Simulation summary

Calculations on Cd2MnPN4 (space group Amm2) (on the lattice of Zn2MnPN4) with HSE06 yield a computed VBM–CBM gap of 1.44 eV.
With PBEsol, we obtain for Rh2ZnPdBi8 (space group Pmmm) a computed VBM–CBM gap of 0.00 eV.